We ran DD-RSH-CAM on interstitial silicon (Si_i) in luzonite-type Ga0.75Al0.25As (an ordered alloy) (remark: a lower state may be missing; this method missed its lab check) and found that its (0/2+) transition level above the valence band is 1.05 eV and its (0/2+) transition level below the conduction band is 0.84 eV.